First-principles data

When CaIn₂Ge₂ [P3̄m1, No. 164] is calculated with GGA-PBEsol, the average volume per atom is 24.4 Å³/atom.